r2SCAN run on L12 PtPd3 (Pm-3m), -3% biaxial strain in the (001) plane (remark: doubtful) finished: mean Fermi velocity = 2.699 10⁵ m/s
PBEsol+D3(BJ) run on Sr2CaAl (P4mm) (remark: doubtful) finished: mean Fermi velocity = 2.821 10⁵ m/s
WC run on VPt (Pm-3m, no. 221) (remark: doubtful) finished: mean Fermi velocity = 3.042 10⁵ m/s, spin polarisation near the Fermi level = 48.03 %
r2SCAN run on Mn3Ni (Pm-3m, no. 221) (remark: doubtful) finished: mean Fermi velocity = 2.941 10⁵ m/s
PBEsol run on MoSi2 (moly disilicide) (P4/mmm, no. 123), in the MoAl2 lattice (remark: doubtful) finished: mean Fermi velocity = 6.637 10⁵ m/s
r2SCAN+SOC run on RuAgZn2 (P4/mmm, no. 123), in the RuCuZn2 lattice (remark: doubtful) finished: mean Fermi velocity = 5.664 10⁵ m/s
HSE06 run on Lu2ZrIn (P4/mmm), on the lattice of Sc2ZrIn (remark: doubtful) finished: mean Fermi velocity = 4.710 10⁵ m/s
LDA (VWN) run on SrZn2In (F-43m, no. 216), in the SrMg2In lattice (remark: doubtful) finished: mean Fermi velocity = 7.291 10⁵ m/s
MS-B86bl run on ordered Zn0.75Cd0.25 (Pm-3m, no. 221) (remark: doubtful) finished: mean Fermi velocity = 13.28 10⁵ m/s
PBEsol run on TiTaMoRh (F-43m, no. 216) finished: mean Fermi velocity = 3.756 10⁵ m/s, shear modulus (Hill average) = 104.8 GPa, Young's modulus (Hill average) = 273.2 GPa, elastic constant C11 = 418.7 GPa, elastic constant C12 = 138.0 GPa, elastic constant C44 = 86.05 GPa
TM run on CsCl-type iron monosilicide, biaxially strained by -1% in the (110) plane finished: mean Fermi velocity = 1.563 10⁵ m/s, energy relative to the unstrained cell = 3.128 meV/atom, mean in-plane stress, positive in tension = -4.946 GPa
r2SCAN+rVV10 run on MoCu3 (Pmmm) finished: mean Fermi velocity = 4.022 10⁵ m/s
HSE06 run on IrPt (Pmma, no. 51) (remark: doubtful) finished: mean Fermi velocity = 4.057 10⁵ m/s
MS0 run on Sc2NiZn (P4/mmm, no. 123) (remark: doubtful) finished: mean Fermi velocity = 4.747 10⁵ m/s
r2SCAN run on AuSn2 (Fm-3m, no. 225) (remark: doubtful) finished: mean Fermi velocity = 10.08 10⁵ m/s
WC run on AuZn2Ga (P4/mmm, no. 123) (remark: doubtful) finished: mean Fermi velocity = 9.745 10⁵ m/s
LDA run on Mg2AuIn (Fm-3m, no. 225) (remark: doubtful) finished: mean Fermi velocity = 13.39 10⁵ m/s
OFR2 run on ZrZn (Pm-3m, no. 221) (remark: doubtful) finished: mean Fermi velocity = 2.686 10⁵ m/s, Drude plasma energy (mean over directions) = 1.769 eV
PBEsol run on Ag3In (P-6m2, no. 187) (remark: doubtful) finished: mean Fermi velocity = 11.19 10⁵ m/s
LDA run on Ir2ZnGe (P4/mmm) (remark: doubtful) finished: mean Fermi velocity = 3.559 10⁵ m/s
SCAN run on Sn2CuIn (P4/mmm, no. 123) (remark: doubtful) finished: mean Fermi velocity = 10.63 10⁵ m/s
LDA run on LaScNiCu (Amm2, no. 38) (remark: doubtful) finished: mean Fermi velocity = 2.866 10⁵ m/s
optB86b-vdW run on InSn (Pmmn, no. 59) (remark: doubtful) finished: mean Fermi velocity = 9.739 10⁵ m/s
LDA run on WC (Fm-3m) (remark: doubtful) finished: mean Fermi velocity = 7.551 10⁵ m/s